DFT results

Compound  Space group  Case  Functional  Remark  Result  lab value
lead monoxide  -  two-dimensional crystal, +1% uniaxial strain along a shortest lattice vector  PBE  -  calculated band gap 2.51 eV  -
tetragonal Li4AsH  I41/a  -  PBE  -  mean electron mass 0.32 m_e  -
monoclinic Fe3Ni3C2  C2  -  PET-OMat-S (machine-learned potential)  -  volume 9.9 Å³/atom  -
orthorhombic lanthanum lutetium oxide  -  +3% uniaxial strain along [001]  SCAN  -  energy relative to the unstrained cell 8.413 meV/atom; uniaxial stress, positive in tension 6.342 GPa  -
tetragonal NaGaTe2  I4/mcm  on the lattice of AgGaTe2  PBEsol  -  calculated band gap 0.00 eV  -
trigonal Hg4SSe2Te  P3m1  on the lattice of Cd4SSe2Te  Stillinger-Weber (force field)  without LO-TO splitting  top optical phonon 332 cm-1  -
monoclinic ZrTiSi4  C2/m  -  PBEsol  -  density of states within about 0.4 eV of the Fermi level 0.289 states/eV per atom  -
platinum  -  -  PBE  -  bulk modulus 247 GPa  bulk modulus 282.7 GPa (fcc, 298 K, derived from single-crystal elastic constants)
Cs2NaFeF6  Fm-3m  -  LDA  doubtful  calculated band gap 1.12 eV  -
tetragonal Sc6InAlN8  P-42m  -  PET-OMAD-S (machine-learned potential)  -  elastic constant C44 66.67 GPa; Poisson's ratio (Hill average) 0.354; longitudinal speed of sound in a polycrystal 7.287 km/s; transverse speed of sound in a polycrystal 3.467 km/s; elastic Debye temperature 483.9 K  -
monoclinic HfMoO5  Pm  -1.5% biaxial strain in the (001) plane  PBE  -  hole mass (harmonic mean over directions) 1.988 m_e; energy relative to the unstrained cell 4.607 meV/atom; mean in-plane stress, positive in tension -3.525 GPa  -
rhombohedral YCo3  R-3m  -2.4% biaxial strain in the (0001) plane, other dimensions held  PBEsol  -  mean distance to the nearest neighbour 2.477 Å; shortest distance from Y to its first shell of neighbours 2.754 Å; longest distance from Y to its first shell of neighbours 3.351 Å  -
Na3AgS2  Ibam  -  PBE  -  calculated band gap 2.32 eV  -
hexagonal Li6CoPb2  P-62m  -  PBEsol  -  net moment 0.09 μB/atom  -
GaAl3P2As2  Pm  +1% biaxial strain in the (001) plane  HSE06  -  calculated smallest direct gap 2.230 eV  -
W3MoS6Se2  Imm2  -1% biaxial strain in the (010) plane  PET-MAD-S 1.6+D3(BJ) (machine-learned potential)  -  volume 18.3 Å³/atom  -